* ZrTiGeSi3 (C2), (100) surface, 6.5 Å film: DFT-PBE density of states within about 0.2 eV of the Fermi level 0.595 states/eV per atom
* TiMo (Cmmm), (010) surface, 6.9 Å film: DFT (LDA) density of states within about 0.2 eV of the Fermi level 1.075 states/eV per atom
* Heusler MnRh2Sn (Fm-3m), (110) surface, 4.4 Å film: DFT (r2SCAN) density of states within about 0.2 eV of the Fermi level 0.559 states/eV per atom, spin polarisation near the Fermi level 1.29 %, largest spin moment on one atom 4.101 μB
* Ba2N (R-3m), (11-20) surface, 5.9 Å film: DFT-PBEsol density of states within about 0.2 eV of the Fermi level 0.571 states/eV per atom
* Zr<sub>2</sub>Zn (I4/mmm, #139), (100) surface, 4.9 Å thin film: DFT (LDA) density of states within about 0.2 eV of the Fermi level 1.250 states/eV per atom
* Ti<sub>2</sub>SiGe<sub>3</sub> (C2, #5), (100) surface, 8.6 Å thin film: DFT-PBE density of states within about 0.2 eV of the Fermi level 0.513 states/eV per atom
* Nb4N5 (I4/m), (001) surface, 4.3 Å film: rev-vdW-DF2 density of states within about 0.2 eV of the Fermi level 0.249 states/eV per atom
* IrO2 (P42/mnm), (100) surface, 17.9 Å film: optB86b-vdW density of states within about 0.2 eV of the Fermi level 0.663 states/eV per atom